* InGaZnO₄ in the amorphous state, H atom (neighbours Zn at 1.75 Å (which has 4 O), In at 1.85 Å (4 O); nearest O at 2.37 and 2.67 Å) at interstitial H (charge -1; as H on metal; nearest metals Zn at 1.8 Å, In at 1.8 Å, In at 2.6 Å, In at 3.2 Å and Ga at 3.3 Å): LAK on r2SCAN geometries (remark: such values missed their lab check, which had only other elements; a learned potential made the glass; usually not the lowest form at this charge; includes a lasting rearrangement of the glass) quadrupole coupling C_Q of ²H 0.049 MHz, field-gradient asymmetry η 0.67